DFT results

the reaction SiH3CH3* → SiH2CH3* + H* on Co/Si-terminated CoSi(100) precovered with 20.5 Co per nm², 1.17 nm² cell / harmonic transition-state theory on rev-vdW-DF2 (remark: this method missed its lab check on clean surfaces' barriers; an adsorbed state may be short-lived; only an estimate, as no saddle converged; may be too fast, as any rise to the separated fragments isn't counted) / log10(k_rev/s⁻¹) at 300 °C, per site at unit coverages: 7.2
reaction MoH2Cp2* → MoH2(Cp)* + (Cp)* on Mo(111) / harmonic transition-state theory on optB88-vdW//rev-vdW-DF2 (remark: the same calculation in rev-vdW-DF2 missed its lab check on barriers; the barrier may be far too high, as the path may not begin at the reactant's lowest pose; it probably has a faster way to split; no saddle, as the path falls straight to the products) / log10(k_rev/s⁻¹) at 300 °C, per site at unit coverages: -3.2 / log10 of the reaction probability per incident gas molecule at 300 °C: 0.0
the reaction Zn(Me-amd)(C2H5)* → Zn(C2H5)* + Me-amd* on Ni(111), Me-amd: N,N'-dimethylacetamidinate / harmonic transition-state theory on RPBE//rev-vdW-DF2 (remark: no saddle was found on the path) / log10(k_rev/s⁻¹) at 300 °C, per site at unit coverages: 4.2 / log10 of the reaction probability per incident gas molecule at 300 °C: -7.0
*RhCl(CO)2 + *Al → *Rh(CO)2 + *AlCl on Rh(111) / harmonic transition-state theory on rev-vdW-DF2 (remark: this method missed its lab check on barriers; a ligand is bound by another atom than usual; the saddle is only one stage's, and another may be higher; DFT didn't follow the whole path) / log10(k_rev/s⁻¹) at 300 °C, per site at unit coverages: 4.0
RuCl2(CO)3(a) + AlH2(a) → RuCl(CO)3(a) + AlH2Cl(a) on a Ru(0001) surface / harmonic transition-state theory on r2SCAN+rVV10//rev-vdW-DF2 (remark: the same calculation in rev-vdW-DF2 missed its lab check on barriers; a ligand is bound by another atom than usual; the barrier may be too low, as DFT didn't follow the whole path) / log10(k_rev/s⁻¹) at 300 °C, per site at unit coverages: -0.7
the reaction SiH3CH3* → SiH2CH3* + H* on Si-terminated PtSi(011) (axes b < a < c) precovered with 17.7 Pt per nm², 1.58 nm² cell / harmonic transition-state theory on rev-vdW-DF2 (remark: this method missed its lab check on clean surfaces' barriers; an adsorbed state may be short-lived; no saddle was found on the path) / log10(k_rev/s⁻¹) at 300 °C, per site at unit coverages: 3.9
the reaction CHC* → CH* + C* on Ir(111) precovered with 5.8 N per nm², 1.03 nm² cell / harmonic transition-state theory on r2SCAN+rVV10//rev-vdW-DF2 (remark: the same calculation in rev-vdW-DF2 missed its lab check on clean surfaces' barriers) / log10(k_rev/s⁻¹) at 300 °C, per site at unit coverages: 1.1
reaction SiH4* + I* → SiH3* + HI* on Si-terminated TaSi2(10-12) precovered with 6.5 I per nm², periodic surface cell of 1.53 square nanometres / harmonic transition-state theory on rev-vdW-DF2 (remark: this method missed its lab check on clean surfaces' barriers; the surface itself rearranges; an adsorbed state may be short-lived; the layer rearranges into a higher form than its reference, and a lower one may exist; the barrier may be far too high, as the path may not begin at the reactant's lowest pose; the search may have missed a lower arrangement of the layer) / log10(k_rev/s⁻¹) at 300 °C, per site at unit coverages: 5.5
the reaction Ni(PF3)* → Ni* + PF3* on Al-terminated Ni2Al3(10-11) / harmonic transition-state theory on optB88-vdW//rev-vdW-DF2 (remark: the same calculation in rev-vdW-DF2 missed its lab check on barriers; an adsorbate has partly split; the barrier may be too low, as DFT didn't follow the whole path; an earlier saddle may be higher) / log10(k_rev/s⁻¹) at 300 °C, per site at unit coverages: 2.1
reaction NH* → H* + N* on Al/Co-terminated CoAl(110) precovered with 14.3 Al per nm², periodic surface cell of 0.91 square nanometres / harmonic transition-state theory on r2SCAN+rVV10//rev-vdW-DF2 (remark: the same calculation in rev-vdW-DF2 missed its lab check on clean surfaces' barriers; the surface itself rearranges; the slab's lower magnetic state isn't used) / log10(k_rev/s⁻¹) at 300 °C, per site at unit coverages: -2.3
CoH(PF3)4* dissociation into CoH(PF3)3* and PF3* on the Co/Si-terminated CoSi2(110) surface / harmonic transition-state theory on RPBE//rev-vdW-DF2 / log10(k_rev/s⁻¹) at 300 °C, per site at unit coverages: -12.5 / log10 of the reaction probability per incident gas molecule at 300 °C: -21.3
dissociation of adsorbed TaF into adsorbed Ta and F on the Al-terminated Al3Ta(110) surface precovered with 9.3 C per nm², periodic surface cell of 1.4 square nanometres / harmonic transition-state theory on r2SCAN+rVV10//rev-vdW-DF2 (remark: the same calculation in rev-vdW-DF2 missed its lab check on clean surfaces' barriers; the surface itself rearranges; the layer rearranges into a lower form than its reference; the layer has a lower arrangement that the search missed; the barrier may be too high, as the path starts above the reactants' lowest state; the saddle has no imaginary mode on a rigid slab; counts from the reactant's rearranged layer; the top may be too high, as its layer is in a higher form than the reactant's; the search may have missed a lower arrangement of the layer; may include a further rebuilding of the surface; the barrier may be too low, as DFT didn't follow the whole path) / log10(k_rev/s⁻¹) at 300 °C, per site at unit coverages: -12.9
SiH2Cl2* dissociation to SiHCl2* and H* on the Ni/Si-terminated NiSi(111) surface at a preadsorbed CO coverage of 8.6 nm⁻², periodic surface cell of 1.16 square nanometres / harmonic transition-state theory on rev-vdW-DF2 (remark: this method missed its lab check on clean surfaces' barriers; the layer rearranges into a higher form than its reference, and a lower one may exist; the surface itself rearranges; the barrier may be too high, as the path starts above the reactants' lowest state) / log10(k_rev/s⁻¹) at 300 °C, per site at unit coverages: 0.0
the reaction Ta(NH)Cl4* → TaCl4* + NH* on N-terminated ε-TaN(10-11) / harmonic transition-state theory on r2SCAN+rVV10//rev-vdW-DF2 (remark: the same calculation in rev-vdW-DF2 missed its lab check on barriers; the saddle has no imaginary mode on a rigid slab; the barrier may be too low, as DFT didn't follow the whole path) / log10(k_rev/s⁻¹) at 300 °C, per site at unit coverages: -1.4
reaction SiH2I2* → SiHI2* + H* on Si-terminated IrSi(011) (axes b < a < c) precovered with 5.1 F per nm², periodic surface cell of 1.57 square nanometres / harmonic transition-state theory on rev-vdW-DF2 (remark: this method missed its lab check on clean surfaces' barriers; the saddle is mainly another motion than the bond's breaking) / log10(k_rev/s⁻¹) at 300 °C, per site at unit coverages: -2.8
Al(CH3CH(CH2)CH3)3F(ad) → Al(CH3CH(CH2)CH3)3(ad) + F(ad) on RuAl(100) (Al-terminated) / harmonic transition-state theory on rev-vdW-DF2 (remark: this method missed its lab check on barriers; only an estimate, as no saddle converged) / log10(k_rev/s⁻¹) at 300 °C, per site at unit coverages: 1.9
H2_ads → 2 H_ads on WSi2(112) (tetragonal, Si-terminated, H precoverage 9.6 nm⁻²), periodic surface cell of 1.24 square nanometres / harmonic transition-state theory on RPBE//rev-vdW-DF2 (remark: the layer rearranges into a higher form than its reference, and a lower one may exist) / log10(k_rev/s⁻¹) at 300 °C, per site at unit coverages: 2.8
the reaction SiH2I2* → SiHI2* + H* on Ni-terminated δ-Ni2Si(100) (axes b < a < c) precovered with 5.7 CO per nm², 1.05 nm² cell / harmonic transition-state theory on RPBE//rev-vdW-DF2 (remark: the layer rearranges into a higher form than its reference, and a lower one may exist; no saddle was found on the path) / log10(k_rev/s⁻¹) at 300 °C, per site at unit coverages: 11.8 / log10 of the reactive sticking coefficient at 300 °C, neglecting site blocking by the layer: -4.0
breakup of surface-bound SiI3N(CH3)2 into an adsorbed SiI2N(CH3)2 fragment and one iodine adatom on the scandium/silicon-terminated (010) face of ScSi (c the shortest axis, b the longest) / harmonic transition-state theory on rev-vdW-DF2 (remark: this method missed its lab check on barriers; it probably has a faster way to split; no saddle, as the path falls straight to the products; a reactant or product has no intact minimum) / log10(k_rev/s⁻¹) at 300 °C, per site at unit coverages: -18.1
Al(CH3)3* → Al(CH3)2* + CH3* over NiAl(110) terminated by Al and Ni, iPr-amd precoverage 1.2 nm⁻², 1.64 nm² cell, iPr-amd: N,N'-diisopropylacetamidinate / harmonic transition-state theory on optB88-vdW//rev-vdW-DF2 (remark: the same calculation in rev-vdW-DF2 missed its lab check on clean surfaces' barriers; the saddle has no imaginary mode on a rigid slab) / log10(k_rev/s⁻¹) at 300 °C, per site at unit coverages: 7.3
reaction Si2H6* → SiH3SiH2* + H* on Si-terminated MnP-type RhSi(011) (axes b < a < c) precovered with 4.4 CH2CHCH2 per nm², periodic surface cell of 1.58 square nanometres / harmonic transition-state theory on RPBE//rev-vdW-DF2 (remark: the layer rearranges into a higher form than its reference, and a lower one may exist; the barrier may be too high, as the path starts above the reactants' lowest state; the saddle is mainly another motion than the bond's breaking) / log10(k_rev/s⁻¹) at 300 °C, per site at unit coverages: -7.4
the reaction Si2H6* → 2 SiH3* on Si-terminated HfSi(210) (axes b < c < a) / harmonic transition-state theory on r2SCAN+rVV10//rev-vdW-DF2 (remark: the same calculation in rev-vdW-DF2 missed its lab check on barriers) / log10(k_rev/s⁻¹) at 300 °C, per site at unit coverages: 6.2 / log10 of the reaction probability per incident gas molecule at 300 °C: 0.0
the reaction Al(CH3)* → Al* + CH3* on Al-terminated Al3Ti(110) precovered with 10.7 C per nm², 1.4 nm² cell / harmonic transition-state theory on r2SCAN+rVV10//rev-vdW-DF2 (remark: the same calculation in rev-vdW-DF2 missed its lab check on clean surfaces' barriers; the surface itself rearranges; the layer rearranges into a lower form than its reference; the layer has a lower arrangement that the search missed; the saddle has no imaginary mode on a rigid slab; may include a further rebuilding of the surface) / log10(k_rev/s⁻¹) at 300 °C, per site at unit coverages: 4.7
reaction TiF4* + SiI3* → TiF3* + SiFI3* on Si/Ti-terminated C54-TiSi2(131) (axes a < b < c) / harmonic transition-state theory on RPBE//rev-vdW-DF2 (remark: an adsorbate has partly split; close to its periodic image, so may depend on the cell's size; only an estimate, as no saddle converged) / log10(k_rev/s⁻¹) at 300 °C, per site at unit coverages: -0.9